Q: What does r2SCAN give for the (010) surface plane of LaYO2(O2) (space group Cm, monoclinic) (remark: with the H2O split)?
A: The adsorption energy of H2O is -1.84 eV.